Simulation summary

cubic indium sesquioxide, defect pair of O-site N and In-site Si, charge +4, C1 symmetry | PBEsol at r²SCAN's lattice (remark: the defect has a further local mode, which wasn't calculated) | mean distance from Si to 3 O neighbours (for the defect's Si): 1.643 Å | mean distance from N to 2 O neighbours (for the defect's N): 1.453 Å
monoclinic hafnium dioxide, defect pair of Hf-site Si and Hf-site W, charge 0, C1 symmetry | HSE06 at r²SCAN's lattice | mean distance from Si to 3 O neighbours (for the defect's Si): 1.663 Å